Relaxed structures from a DFT study of cyclo[C(CH)CCHCHCH] adsorbed on Si-terminated PtSi(011) (axes b < a < c) precovered with 15.8 Si per nm²

They can include metastable forms and reference structures, such as a clean host or a free molecule. Learned potentials proposed many of the starting structures, and made any amorphous part.

A slab (C6H4Pt48Si73), relaxed in rev-vdW-DF2 with the first 48 atoms held:
131
Lattice="13.2958 0 0 -5.9615 11.8844 0 0 0 27.5" pbc="T T F"
Si 6.135 1.099 6
Si 12.101 1.52 6
Si 1.321 4.07 6
Si 7.286 4.491 6
Si -3.494 7.041 6
Si 2.472 7.462 6
Si 4.988 10.012 6
Si -2.342 10.433 6
Pt 3.877 0.831 6.859
Pt 8.06 2.352 6.859
Pt -0.938 3.802 6.859
Pt 3.245 5.323 6.859
Pt 7.544 6.773 6.859
Pt -1.569 8.294 6.859
Pt 2.729 9.744 6.859
Pt 6.912 11.265 6.859
Pt 10.164 0.376 7.21
Pt 1.167 1.826 7.21
Pt 5.35 3.347 7.21
Pt 9.648 4.797 7.21
Pt 0.535 6.318 7.21
Pt 4.834 7.768 7.21
Pt -4.279 9.289 7.21
Pt 0.019 10.739 7.21
Si 7.906 0.108 8.069
Si 10.422 2.658 8.069
Si 3.091 3.079 8.069
Si 5.607 5.629 8.069
Si -1.723 6.051 8.069
Si 0.793 8.601 8.069
Si 6.758 9.022 8.069
Si -4.021 11.572 8.069
Si 4.608 0.151 9.099
Si 7.124 2.701 9.099
Si -0.206 3.122 9.099
Si 2.31 5.672 9.099
Si 8.275 6.093 9.099
Si -2.505 8.643 9.099
Si 3.461 9.065 9.099
Si 5.977 11.615 9.099
Pt 0.567 0.984 9.958
Pt 4.866 2.433 9.958
Pt 9.049 3.955 9.958
Pt 0.051 5.405 9.958
Pt 4.234 6.926 9.958
Pt 8.533 8.376 9.958
Pt -0.58 9.897 9.958
Pt 3.719 11.347 9.958
Pt 6.951 0.447 10.316
Pt 11.155 1.964 10.268
Pt 2.105 3.393 10.268
Pt 6.357 4.934 10.319
Pt -2.698 6.369 10.282
Pt 1.536 7.884 10.291
Pt -3.319 10.866 10.306
Pt 5.812 9.353 10.363
Si 4.079 4.639 11.035
Si -0.727 7.616 11.006
Si 2.906 1.28 11.099
Si 8.902 1.689 11.149
Si -1.926 4.248 11.135
Si 1.764 10.196 11.102
Si 6.572 7.219 11.172
Si 7.732 10.62 11.22
Si -0.378 1.292 12.208
Si 0.757 4.67 12.206
Si 3.321 7.216 12.236
Si 9.162 7.645 12.238
Si -1.568 10.219 12.187
Si 4.439 10.579 12.234
Si 5.623 1.765 12.267
Si 8.056 4.268 12.275
Pt 10.598 0.973 12.987
Pt 1.579 2.572 13.045
Pt 10.034 5.472 13.125
Pt 0.998 6.916 13.064
Pt -1.799 7.898 13.063
Pt -3.874 9.911 13.106
Pt 0.391 11.473 13.126
Pt 3.18 4.942 13.234
Pt 3.609 0.486 13.254
Pt -1.144 3.437 13.314
Pt 5.218 8.525 13.267
Pt 2.422 9.355 13.286
Pt 8.04 2.017 13.411
Pt 7.312 6.449 13.41
Pt 6.771 11.07 13.521
Pt 5.968 3.823 13.674
Si 0.084 9.126 14.029
Si 2.704 11.62 14.102
Si 3.818 2.758 14.183
Si -0.95 5.807 14.151
Si 4.968 6.19 14.223
Si 7.501 8.832 14.225
Si 9.938 3.268 14.256
Si 1.362 0.468 14.361
Si 5.703 0.085 15.415
Si -3.237 9.517 15.537
Si 11.646 0.035 15.574
Si 1.056 2.833 15.551
Si 1.153 6.567 15.591
Si 12.031 2.395 15.693
Si 10.3 5.607 15.729
Si 4.544 8.532 15.667
Si 6.069 2.506 15.846
Si 2.728 4.854 15.757
Si 8.161 6.566 15.821
Si 2.171 8.753 15.773
Si -2.61 11.739 15.789
Si 8.404 2.136 16.029
Si 6.409 5.016 15.952
Si -1.104 8.669 16.124
Si 3.419 11.883 16.321
Si 3.73 2.811 16.599
Si 4.525 6.325 16.623
Si 8.04 8.785 16.574
Si 10.208 3.496 16.788
Si -0.932 6.373 16.752
Si 0.62 10.209 16.846
Si 5.992 9.988 16.988
Si 2.011 1.252 17.171
C 2.935 11.01 17.862
C 1.53 10.995 18.398
H 7.019 0.097 18.551
C 5.085 9.812 18.563
C 3.739 10.175 18.706
H 5.53 9.235 19.38
C 1.605 10.139 19.61
C 2.869 9.685 19.778
H 0.749 9.922 20.247
H 3.215 9.019 20.569

A slab (C6H4Pt48Si73), relaxed in rev-vdW-DF2 with the first 48 atoms held:
131
Lattice="13.2958 0 0 -5.9615 11.8844 0 0 0 27.5" pbc="T T F"
Si 6.135 1.099 6
Si 12.101 1.52 6
Si 1.321 4.07 6
Si 7.286 4.491 6
Si -3.494 7.041 6
Si 2.472 7.462 6
Si 4.988 10.012 6
Si -2.342 10.433 6
Pt 3.877 0.831 6.859
Pt 8.06 2.352 6.859
Pt -0.938 3.802 6.859
Pt 3.245 5.323 6.859
Pt 7.544 6.773 6.859
Pt -1.569 8.294 6.859
Pt 2.729 9.744 6.859
Pt 6.912 11.265 6.859
Pt 10.164 0.376 7.21
Pt 1.167 1.826 7.21
Pt 5.35 3.347 7.21
Pt 9.648 4.797 7.21
Pt 0.535 6.318 7.21
Pt 4.834 7.768 7.21
Pt -4.279 9.289 7.21
Pt 0.019 10.739 7.21
Si 7.906 0.108 8.069
Si 10.422 2.658 8.069
Si 3.091 3.079 8.069
Si 5.607 5.629 8.069
Si -1.723 6.051 8.069
Si 0.793 8.601 8.069
Si 6.758 9.022 8.069
Si -4.021 11.572 8.069
Si 4.608 0.151 9.099
Si 7.124 2.701 9.099
Si -0.206 3.122 9.099
Si 2.31 5.672 9.099
Si 8.275 6.093 9.099
Si -2.505 8.643 9.099
Si 3.461 9.065 9.099
Si 5.977 11.615 9.099
Pt 0.567 0.984 9.958
Pt 4.866 2.433 9.958
Pt 9.049 3.955 9.958
Pt 0.051 5.405 9.958
Pt 4.234 6.926 9.958
Pt 8.533 8.376 9.958
Pt -0.58 9.897 9.958
Pt 3.719 11.347 9.958
Pt 6.949 0.459 10.285
Pt 11.156 1.963 10.28
Pt 2.11 3.389 10.275
Pt 6.357 4.934 10.313
Pt -2.696 6.37 10.289
Pt 1.512 7.9 10.309
Pt -3.312 10.867 10.306
Pt 5.813 9.344 10.36
Si 4.076 4.642 11.045
Si 2.903 1.281 11.11
Si 8.904 1.689 11.14
Si -1.92 4.252 11.129
Si -0.759 7.639 11.11
Si 1.758 10.21 11.073
Si 6.581 7.216 11.162
Si 7.733 10.614 11.209
Si -0.378 1.275 12.202
Si 0.744 4.655 12.201
Si 3.325 7.172 12.227
Si 9.234 7.619 12.235
Si -1.567 10.231 12.184
Si 4.453 10.54 12.214
Si 5.613 1.807 12.269
Si 8.07 4.266 12.277
Pt 10.603 0.914 12.994
Pt 0.412 11.52 13.035
Pt 1.567 2.564 13.06
Pt 10.08 5.51 13.125
Pt 0.977 6.883 13.052
Pt -3.885 9.871 13.081
Pt 2.45 9.309 13.206
Pt 3.594 0.472 13.267
Pt -1.165 3.406 13.303
Pt 3.175 4.929 13.257
Pt -1.695 8.016 13.31
Pt 5.228 8.483 13.268
Pt 8.079 2.027 13.405
Pt 7.321 6.413 13.37
Pt 6.786 11.042 13.515
Pt 5.986 3.791 13.755
Si 0.19 9.312 14.137
Si 2.691 11.58 14.065
Si 3.817 2.748 14.198
Si -0.953 5.771 14.166
Si 4.996 6.134 14.231
Si 7.494 8.789 14.207
Si 9.942 3.273 14.274
Si 1.336 0.461 14.37
Si 5.628 0.006 15.344
Si 11.574 0.043 15.507
Si -3.392 9.487 15.55
Si 1.029 2.782 15.573
Si 1.141 6.475 15.551
Si 4.477 8.496 15.626
Si 11.998 2.386 15.706
Si 10.207 5.524 15.705
Si 2.089 8.671 15.732
Si 2.716 4.787 15.784
Si 8.078 6.519 15.8
Si -2.675 11.678 15.779
Si 6.042 2.444 15.881
Si -1.449 8.294 15.916
Si 8.369 2.084 15.996
Si 6.35 4.965 16.056
Si 3.352 11.848 16.305
Si 3.719 2.746 16.622
Si 4.471 6.308 16.631
Si 7.942 8.721 16.59
Si 0.235 9.888 16.613
Si -0.959 6.125 16.741
Si 10.147 3.441 16.823
Si 5.924 9.971 16.889
Si 1.995 1.206 17.193
C 3.057 11.23 18.019
H 7.096 0.332 18.479
C 5.173 9.915 18.588
C 1.962 11.578 18.794
C 3.945 10.434 18.894
H 5.709 9.395 19.391
C 2.097 11.012 20.123
C 3.282 10.335 20.19
H 1.369 11.128 20.924
H 3.693 9.802 21.045

A slab (C6H4Pt48Si73), relaxed in rev-vdW-DF2 with the first 48 atoms held:
131
Lattice="13.2958 0 0 -5.9615 11.8844 0 0 0 27.5" pbc="T T F"
Si 6.135 1.099 6
Si 12.101 1.52 6
Si 1.321 4.07 6
Si 7.286 4.491 6
Si -3.494 7.041 6
Si 2.472 7.462 6
Si 4.988 10.012 6
Si -2.342 10.433 6
Pt 3.877 0.831 6.859
Pt 8.06 2.352 6.859
Pt -0.938 3.802 6.859
Pt 3.245 5.323 6.859
Pt 7.544 6.773 6.859
Pt -1.569 8.294 6.859
Pt 2.729 9.744 6.859
Pt 6.912 11.265 6.859
Pt 10.164 0.376 7.21
Pt 1.167 1.826 7.21
Pt 5.35 3.347 7.21
Pt 9.648 4.797 7.21
Pt 0.535 6.318 7.21
Pt 4.834 7.768 7.21
Pt -4.279 9.289 7.21
Pt 0.019 10.739 7.21
Si 7.906 0.108 8.069
Si 10.422 2.658 8.069
Si 3.091 3.079 8.069
Si 5.607 5.629 8.069
Si -1.723 6.051 8.069
Si 0.793 8.601 8.069
Si 6.758 9.022 8.069
Si -4.021 11.572 8.069
Si 4.608 0.151 9.099
Si 7.124 2.701 9.099
Si -0.206 3.122 9.099
Si 2.31 5.672 9.099
Si 8.275 6.093 9.099
Si -2.505 8.643 9.099
Si 3.461 9.065 9.099
Si 5.977 11.615 9.099
Pt 0.567 0.984 9.958
Pt 4.866 2.433 9.958
Pt 9.049 3.955 9.958
Pt 0.051 5.405 9.958
Pt 4.234 6.926 9.958
Pt 8.533 8.376 9.958
Pt -0.58 9.897 9.958
Pt 3.719 11.347 9.958
Pt 6.949 0.449 10.316
Pt 11.154 1.96 10.264
Pt 2.103 3.393 10.271
Pt 6.358 4.926 10.309
Pt -2.7 6.371 10.284
Pt 1.529 7.887 10.286
Pt -3.319 10.86 10.294
Pt 5.811 9.354 10.38
Si 4.083 4.635 11.032
Si -0.739 7.619 11.03
Si 2.909 1.278 11.075
Si 8.902 1.689 11.142
Si -1.927 4.25 11.122
Si 1.763 10.198 11.076
Si 6.561 7.213 11.171
Si 7.732 10.618 11.216
Si -0.364 1.291 12.212
Si 0.76 4.652 12.197
Si 9.146 7.655 12.231
Si -1.558 10.226 12.184
Si 5.643 1.759 12.267
Si 8.056 4.284 12.274
Si 3.351 7.206 12.267
Si 4.475 10.536 12.252
Pt 10.617 0.963 12.964
Pt 0.973 6.906 13.017
Pt 1.582 2.553 13.069
Pt 10.028 5.497 13.129
Pt -1.829 7.942 13.099
Pt -3.903 9.931 13.093
Pt 3.63 0.481 13.215
Pt 3.171 4.91 13.226
Pt 2.425 9.328 13.241
Pt 0.416 11.466 13.154
Pt -1.139 3.453 13.301
Pt 8.051 2.014 13.4
Pt 7.3 6.468 13.401
Pt 5.197 8.54 13.509
Pt 6.769 11.051 13.529
Pt 5.993 3.823 13.682
Si 0.1 9.128 14.031
Si -0.957 5.815 14.136
Si 2.733 11.599 14.061
Si 3.853 2.738 14.183
Si 9.939 3.285 14.233
Si 4.97 6.134 14.244
Si 1.411 0.419 14.342
Si 7.498 8.827 14.28
Si 5.838 0.049 15.485
Si 11.673 0.214 15.491
Si 1.16 6.498 15.534
Si -3.061 9.433 15.458
Si 1.15 2.744 15.597
Si -1.198 2.525 15.66
Si 2.677 4.725 15.74
Si 10.294 5.651 15.712
Si 2.199 8.662 15.698
Si -2.475 11.683 15.709
Si 6.157 2.478 15.841
Si 8.14 6.587 15.831
Si 4.536 8.388 15.893
Si 8.485 2.172 16.043
Si 6.426 4.963 15.995
Si 9.438 0.043 16.238
Si -0.971 8.641 16.172
Si 3.783 2.706 16.606
Si 4.476 6.128 16.648
Si 8.253 8.839 16.561
Si -0.902 6.322 16.746
Si 10.267 3.555 16.794
Si 0.773 10.147 16.863
Si 2.055 1.076 17.127
Si 6.638 10.564 17.102
C 5.194 9.391 17.507
C 3.123 10.919 17.737
H 5.627 8.567 18.1
C 3.931 9.851 18.136
C 1.807 10.78 18.436
H 1.307 11.681 18.82
C 3.219 9.083 19.138
C 1.984 9.631 19.343
H 3.616 8.189 19.619
H 1.225 9.282 20.042

A slab (C6H4Pt48Si73), relaxed in rev-vdW-DF2 with the first 48 atoms held:
131
Lattice="13.2958 0 0 -5.9615 11.8844 0 0 0 27.5" pbc="T T F"
Si 6.135 1.099 6
Si 12.101 1.52 6
Si 1.321 4.07 6
Si 7.286 4.491 6
Si -3.494 7.041 6
Si 2.472 7.462 6
Si 4.988 10.012 6
Si -2.342 10.433 6
Pt 3.877 0.831 6.859
Pt 8.06 2.352 6.859
Pt -0.938 3.802 6.859
Pt 3.245 5.323 6.859
Pt 7.544 6.773 6.859
Pt -1.569 8.294 6.859
Pt 2.729 9.744 6.859
Pt 6.912 11.265 6.859
Pt 10.164 0.376 7.21
Pt 1.167 1.826 7.21
Pt 5.35 3.347 7.21
Pt 9.648 4.797 7.21
Pt 0.535 6.318 7.21
Pt 4.834 7.768 7.21
Pt -4.279 9.289 7.21
Pt 0.019 10.739 7.21
Si 7.906 0.108 8.069
Si 10.422 2.658 8.069
Si 3.091 3.079 8.069
Si 5.607 5.629 8.069
Si -1.723 6.051 8.069
Si 0.793 8.601 8.069
Si 6.758 9.022 8.069
Si -4.021 11.572 8.069
Si 4.608 0.151 9.099
Si 7.124 2.701 9.099
Si -0.206 3.122 9.099
Si 2.31 5.672 9.099
Si 8.275 6.093 9.099
Si -2.505 8.643 9.099
Si 3.461 9.065 9.099
Si 5.977 11.615 9.099
Pt 0.567 0.984 9.958
Pt 4.866 2.433 9.958
Pt 9.049 3.955 9.958
Pt 0.051 5.405 9.958
Pt 4.234 6.926 9.958
Pt 8.533 8.376 9.958
Pt -0.58 9.897 9.958
Pt 3.719 11.347 9.958
Pt 6.947 0.457 10.26
Pt 11.157 1.974 10.265
Pt 2.11 3.39 10.268
Pt 6.351 4.931 10.31
Pt -2.689 6.381 10.304
Pt 1.502 7.893 10.314
Pt 5.828 9.351 10.342
Pt -3.308 10.86 10.308
Si 4.072 4.643 11.037
Si 2.895 1.272 11.143
Si 8.891 1.699 11.125
Si -1.919 4.259 11.13
Si -0.752 7.642 11.14
Si 1.761 10.201 11.095
Si 6.606 7.211 11.153
Si 7.741 10.617 11.238
Si -0.406 1.268 12.189
Si 0.743 4.71 12.223
Si 3.316 7.18 12.204
Si 9.276 7.607 12.249
Si -1.583 10.226 12.206
Si 4.489 10.563 12.202
Si 5.57 1.813 12.257
Si 8.071 4.272 12.267
Pt 10.573 0.975 12.944
Pt 1.527 2.567 13.023
Pt 0.389 11.529 12.974
Pt 5.292 8.433 13.142
Pt -3.893 9.849 13.079
Pt 3.147 4.949 13.242
Pt 10.103 5.502 13.158
Pt 1.026 6.936 13.185
Pt 2.563 9.331 13.229
Pt -1.182 3.435 13.3
Pt 3.547 0.48 13.355
Pt 8.03 2.052 13.398
Pt 7.363 6.386 13.362
Pt -1.63 8.029 13.37
Pt 6.71 11.037 13.533
Pt 5.931 3.783 13.726
Si 2.676 11.636 13.962
Si 0.333 9.293 14.134
Si 3.734 2.783 14.208
Si -0.928 5.772 14.229
Si 5.016 6.116 14.2
Si 7.488 8.803 14.24
Si 9.911 3.242 14.283
Si 1.195 0.52 14.402
Si 5.343 0.154 15.177
Si 0.792 2.9 15.475
Si 4.6 8.389 15.479
Si -3.594 9.522 15.607
Si 5.497 11.787 15.566
Si 11.83 2.257 15.732
Si 10.163 5.487 15.739
Si 1.152 6.641 15.701
Si 2.734 4.919 15.773
Si 8.055 6.535 15.8
Si 2.308 8.795 15.776
Si 5.904 2.466 15.887
Si -1.702 8.245 15.937
Si -2.937 11.725 15.852
Si 8.217 1.98 16.028
Si 6.375 4.935 16.008
Si 3.174 11.672 16.198
Si -0.212 10.016 16.339
Si 3.588 2.847 16.619
Si 4.55 6.311 16.622
Si 7.797 8.699 16.668
Si 10.006 3.371 16.819
Si -0.992 6.122 16.79
Si 5.75 9.871 16.947
Si 1.801 1.393 17.169
C 2.476 10.197 17.191
C 1.035 10.364 17.763
H 0.819 11.423 18.031
C 3.296 9.67 18.345
C 4.658 9.569 18.423
C 1.072 9.549 19.017
H 5.078 9.127 19.334
C 2.341 9.223 19.352
H 0.183 9.323 19.607
H 2.641 8.693 20.256

A slab (C6H4Pt48Si73), relaxed in rev-vdW-DF2 with the first 48 atoms held:
131
Lattice="13.2958 0 0 -5.9615 11.8844 0 0 0 27.5" pbc="T T F"
Si 6.135 1.099 6
Si 12.101 1.52 6
Si 1.321 4.07 6
Si 7.286 4.491 6
Si -3.494 7.041 6
Si 2.472 7.462 6
Si 4.988 10.012 6
Si -2.342 10.433 6
Pt 3.877 0.831 6.859
Pt 8.06 2.352 6.859
Pt -0.938 3.802 6.859
Pt 3.245 5.323 6.859
Pt 7.544 6.773 6.859
Pt -1.569 8.294 6.859
Pt 2.729 9.744 6.859
Pt 6.912 11.265 6.859
Pt 10.164 0.376 7.21
Pt 1.167 1.826 7.21
Pt 5.35 3.347 7.21
Pt 9.648 4.797 7.21
Pt 0.535 6.318 7.21
Pt 4.834 7.768 7.21
Pt -4.279 9.289 7.21
Pt 0.019 10.739 7.21
Si 7.906 0.108 8.069
Si 10.422 2.658 8.069
Si 3.091 3.079 8.069
Si 5.607 5.629 8.069
Si -1.723 6.051 8.069
Si 0.793 8.601 8.069
Si 6.758 9.022 8.069
Si -4.021 11.572 8.069
Si 4.608 0.151 9.099
Si 7.124 2.701 9.099
Si -0.206 3.122 9.099
Si 2.31 5.672 9.099
Si 8.275 6.093 9.099
Si -2.505 8.643 9.099
Si 3.461 9.065 9.099
Si 5.977 11.615 9.099
Pt 0.567 0.984 9.958
Pt 4.866 2.433 9.958
Pt 9.049 3.955 9.958
Pt 0.051 5.405 9.958
Pt 4.234 6.926 9.958
Pt 8.533 8.376 9.958
Pt -0.58 9.897 9.958
Pt 3.719 11.347 9.958
Pt 6.956 0.44 10.259
Pt 11.157 1.961 10.341
Pt 2.111 3.403 10.277
Pt 6.323 4.912 10.331
Pt -2.689 6.366 10.288
Pt 1.527 7.914 10.342
Pt 5.805 9.342 10.289
Pt -3.301 10.869 10.309
Si 2.885 1.296 11.148
Si 8.886 1.696 11.086
Si 4.057 4.67 11.106
Si 6.594 7.204 11.146
Si -0.734 7.627 11.097
Si 7.735 10.609 11.089
Si -1.906 4.261 11.166
Si 1.812 10.184 11.197
Si -0.408 1.331 12.223
Si 5.523 1.782 12.234
Si 3.251 7.258 12.207
Si 9.304 7.651 12.202
Si -1.577 10.186 12.158
Si 4.43 10.625 12.223
Si 8.068 4.307 12.255
Si 0.707 4.76 12.28
Pt 0.353 11.391 12.886
Pt 5.23 8.408 13.021
Pt 1.469 2.646 13.134
Pt 10.059 5.516 13.146
Pt -3.795 9.944 13.106
Pt 10.632 1.005 13.168
Pt 1.016 7.045 13.223
Pt 7.841 1.921 13.275
Pt 5.86 4.039 13.264
Pt 3.059 5.071 13.277
Pt -1.694 7.978 13.283
Pt 6.736 10.903 13.274
Pt 3.612 0.557 13.352
Pt -1.25 3.506 13.435
Pt 7.394 6.554 13.392
Pt 2.607 9.456 13.509
Si 3.732 2.876 14.1
Si 9.694 3.204 14.113
Si 1.26 0.326 14.188
Si 5.083 6.172 14.226
Si 7.623 8.825 14.19
Si 0.237 9.287 14.193
Si 2.717 11.754 14.217
Si -0.931 5.808 14.275
Si -0.587 11.754 15.187
Si 4.355 8.634 15.407
Si 11.042 0.475 15.648
Si 6.933 1.523 15.623
Si 10.176 5.827 15.648
Si -3.507 9.715 15.627
Si 0.974 2.181 15.655
Si 5.971 3.613 15.705
Si 1.158 6.841 15.745
Si 6.087 10.211 15.701
Si 11.966 2.648 15.795
Si 2.88 5.237 15.814
Si 8.056 6.822 15.782
Si -1.634 8.305 15.815
Si 3.117 0.042 15.902
Si 2.169 9.292 16.145
Si 3.771 3.15 16.418
Si 9.879 3.644 16.407
Si 4.709 6.568 16.565
Si -0.082 9.92 16.58
Si 3.031 11.643 16.586
Si -0.973 6.217 16.778
Si 7.869 9.003 16.78
Si 6.801 5.338 17
C 7.757 1.041 17.307
Si 2.408 1.614 17.527
C 8.616 3.452 17.744
H 7 0.401 17.8
C 7.89 2.299 18.073
C 7.974 4.595 18.474
H 8.59 5.422 18.85
C 6.92 2.634 19.092
C 6.981 3.972 19.366
H 6.21 1.922 19.514
H 6.367 4.524 20.075

A slab (Pt48Si73), relaxed in rev-vdW-DF2 with the first 48 atoms held:
121
Lattice="13.2958 0 0 -5.9615 11.8844 0 0 0 27.5" pbc="T T F"
Si 6.135 1.099 6
Si 12.101 1.52 6
Si 1.321 4.07 6
Si 7.286 4.491 6
Si -3.494 7.041 6
Si 2.472 7.462 6
Si 4.988 10.012 6
Si -2.342 10.433 6
Pt 3.877 0.831 6.859
Pt 8.06 2.352 6.859
Pt -0.938 3.802 6.859
Pt 3.245 5.323 6.859
Pt 7.544 6.773 6.859
Pt -1.569 8.294 6.859
Pt 2.729 9.744 6.859
Pt 6.912 11.265 6.859
Pt 10.164 0.376 7.21
Pt 1.167 1.826 7.21
Pt 5.35 3.347 7.21
Pt 9.648 4.797 7.21
Pt 0.535 6.318 7.21
Pt 4.834 7.768 7.21
Pt -4.279 9.289 7.21
Pt 0.019 10.739 7.21
Si 7.906 0.108 8.069
Si 10.422 2.658 8.069
Si 3.091 3.079 8.069
Si 5.607 5.629 8.069
Si -1.723 6.051 8.069
Si 0.793 8.601 8.069
Si 6.758 9.022 8.069
Si -4.021 11.572 8.069
Si 4.608 0.151 9.099
Si 7.124 2.701 9.099
Si -0.206 3.122 9.099
Si 2.31 5.672 9.099
Si 8.275 6.093 9.099
Si -2.505 8.643 9.099
Si 3.461 9.065 9.099
Si 5.977 11.615 9.099
Pt 0.567 0.984 9.958
Pt 4.866 2.433 9.958
Pt 9.049 3.955 9.958
Pt 0.051 5.405 9.958
Pt 4.234 6.926 9.958
Pt 8.533 8.376 9.958
Pt -0.58 9.897 9.958
Pt 3.719 11.347 9.958
Pt 6.951 0.459 10.279
Pt 11.151 1.964 10.285
Pt 2.109 3.396 10.275
Pt 6.359 4.941 10.33
Pt -2.698 6.377 10.297
Pt 1.506 7.897 10.318
Pt 5.818 9.345 10.344
Pt -3.298 10.868 10.305
Si 4.08 4.642 11.047
Si 2.9 1.284 11.11
Si 8.888 1.701 11.136
Si -1.93 4.26 11.127
Si -0.757 7.633 11.129
Si 1.759 10.205 11.089
Si 6.582 7.222 11.186
Si 7.756 10.595 11.192
Si -0.367 1.282 12.186
Si 0.744 4.676 12.206
Si 3.315 7.177 12.22
Si -1.581 10.206 12.188
Si 4.451 10.527 12.185
Si 5.59 1.782 12.265
Si 8.054 4.265 12.278
Si 9.216 7.618 12.251
Pt 10.61 0.899 12.951
Pt 1.56 2.575 13.05
Pt 0.415 11.489 13.007
Pt 10.055 5.51 13.143
Pt 1 6.886 13.104
Pt -3.898 9.837 13.113
Pt 5.245 8.482 13.235
Pt 2.489 9.333 13.224
Pt 3.574 0.445 13.261
Pt -1.173 3.423 13.286
Pt 3.184 4.93 13.258
Pt -1.694 8.011 13.336
Pt 8.048 2.005 13.404
Pt 7.314 6.417 13.402
Pt 6.814 11.009 13.457
Pt 5.957 3.779 13.714
Si 0.197 9.307 14.148
Si 2.718 11.625 14.086
Si 3.786 2.728 14.18
Si -0.971 5.765 14.188
Si 4.982 6.17 14.21
Si 9.916 3.253 14.263
Si 7.439 8.814 14.328
Si 1.298 0.467 14.369
Si 5.543 0.004 15.292
Si 11.406 0.039 15.296
Si 11.915 2.308 15.643
Si 0.951 2.717 15.55
Si 1.096 6.355 15.597
Si 4.39 8.605 15.612
Si -3.466 9.339 15.616
Si 10.217 5.432 15.744
Si 2.007 8.559 15.725
Si -2.745 11.555 15.738
Si 2.847 4.851 15.815
Si 8.205 6.595 15.827
Si 6.032 2.445 15.855
Si 6.46 5.028 15.92
Si -1.456 8.272 15.94
Si 8.338 1.907 16.053
Si 2.995 11.531 16.386
Si 3.708 2.736 16.588
Si 4.578 6.388 16.601
Si 0.228 9.907 16.589
Si 7.805 8.739 16.667
Si 10.109 3.325 16.8
Si -0.985 6.108 16.784
Si 5.032 10.43 17.088
Si 2.003 1.169 17.154
